* In2Ge (No. 11): r²SCAN volume 27.6 Å³/atom
* V3LiSe4 (No. 215): r²SCAN net magnetic moment 1.00 μB/atom
* SrV3In5 (Ibca): r²SCAN volume 22.9 Å³/atom
* Sc3B (Pnma): r²SCAN largest atomic moment 0.30 μB, magnetisation 0.30 T, size of the spin polarisation at Fermi level 76 %, lead of parallel spins over the best other order 29 meV per magnetic atom
* Hf2Fe2BeSiH2 (C2/m): GGA-PBEsol shear modulus 73 GPa, Young's modulus 192 GPa
* Os3La3O11 (No. 201): r²SCAN (remark: the magnetic order is undecided) largest atomic moment 0.66 μB, magnetisation 0.06 T, size of the spin polarisation at Fermi level 59 %, lead of parallel spins over the best other order -14 meV per magnetic atom
* Al3RuCr (No. 221): r²SCAN largest atomic moment 2.99 μB, magnetisation 0.51 T, size of the spin polarisation at Fermi level 15 %, lead of parallel spins over the best other order 91 meV per magnetic atom
* SrNi3O6 (C2/m): r²SCAN+U volume 12.1 Å³/atom
* ErNi2ScO5 (P-1): r²SCAN+U density 7.15 g/cm³, energy above competing phases 39 meV/atom
* NbFeAgLiO5 (No. 5): r²SCAN largest atomic moment 3.58 μB, magnetisation 0.00 T, lead of parallel spins over the best other order -378 meV per magnetic atom
* Co3NiTe8 (No. 164): r²SCAN bulk modulus 41 GPa
* MnCuNaSe2 (No. 156): r²SCAN largest atomic moment 4.14 μB, magnetisation 0.00 T, lead of parallel spins over the best other order -91 meV per magnetic atom
* V2Cu3O8 (No. 166): r²SCAN+U net magnetic moment 0.00 μB/atom
* In2MnZnCu2O6 (No. 6): G0W0 from HSE06 least direct gap within one spin by G0W0 from HSE06 1.93 eV, splitting of the conduction edge between the spins by G0W0 from HSE06 0.00 eV, band gap by G0W0 from HSE06 1.77 eV, splitting of the valence edge between the spins by G0W0 from HSE06 0.00 eV
* Ga7FeMn2N10 (No. 115): GGA-PBEsol density 6.11 g/cm³, energy above competing phases 58 meV/atom, states at Fermi level 0.19 per eV per atom
* AlMg2NaS4 (No. 82): r²SCAN+rVV10 volume 22.6 Å³/atom
* GaNi3As3 (No. 8): r²SCAN+rVV10 density 7.57 g/cm³, energy above competing phases 101 meV/atom, cohesive energy 4.11 eV/atom, states at Fermi level 0.37 per eV per atom
* Fe3W2Si (No. 194): r²SCAN largest atomic moment 2.45 μB, magnetisation 1.13 T, size of the spin polarisation at Fermi level 11 %, lead of parallel spins over the best other order 16.4 meV per magnetic atom
* SnGaSb (No. 194): r²SCAN+rVV10 shear modulus 28 GPa, Young's modulus 71 GPa
* AlMnSi (No. 129), double counting: fixed, bands: r2scan, kelvin: 600: r²SCAN+DMFT at 600 K with a fixed double counting magnetic ions' share of the states at the poorer edge of the gap by DMFT, taken as 0 if there is no gap or a wide band sets it 0.00 %
* Re2MoNaO6 (No. 2): r²SCAN energy above competing phases 53 meV/atom
* Cu2KCl4F (No. 2): r²SCAN volume 22.7 Å³/atom
* SnPbTe2 (No. 227): r²SCAN+rVV10 bulk modulus 46 GPa
* Al3YS6 (No. 15): r²SCAN+rVV10 net magnetic moment 0.00 μB/atom